First-principles data

compound & space group & system & experiment & functional & result \\
\hline
monoclinic Rb2CuBr6 & C2/c & - & - & r²SCAN+rVV10 & magnetic moment 0.00 μB per atom \\
Er5Si3 & P63/mcm & - & density = 8.267 g/cm³ (X-ray) & r2SCAN meta-GGA & density 8.12 g/cm³; states at Fermi level 0.48 per eV per atom \\
rhombohedral Sc2Mg4Cu5Zn3 & R-3m & - & - & r2SCAN meta-GGA & density 5.29 g/cm³; cohesive energy 2.90 eV/atom; states at Fermi level 0.364 per eV per atom \\
hexagonal IrCu3H6 & P6_322 & - & - & r2SCAN meta-GGA & volume 9.7 Å³ per atom \\
orthorhombic RaAg2SnSe4 & I222 & - & - & HSE06 hybrid DFT & computed least direct gap 1.29 eV \\
NHCl4 & P-1 & - & - & r²SCAN+D3 & magnetic moment 0.00 μB per atom \\
Li2PdTl & I4/mmm & - & - & r2SCAN meta-GGA & volume 16.2 Å³ per atom \\
orthorhombic FePd2Te2 & Ibam & no spin & - & r2SCAN meta-GGA & computed band gap 0.00 eV \\
Li2RuVO6 & R3 & - & - & r²SCAN+rVV10 & magnetic moment 0.00 μB per atom \\
cubic Li6NiCl8 & Fm-3m & - & - & r²SCAN+rVV10 & shear modulus 23 GPa; Young's modulus 56 GPa \\
cubic Rb2MnVF6 & Fm-3m & - & - & DFT (PBE) & density 4.21 g/cm³; energy above competing phases 75 meV/atom; cohesive energy 4.37 eV/atom \\
tetragonal Fe8Co7Rh3 & P4/mbm & - & - & r2SCAN meta-GGA & largest atomic moment 3.16 μB; magnetisation 2.16 T; size of the spin polarisation at Fermi level 50 %; lead of parallel spins over the best other order 135 meV per magnetic atom \\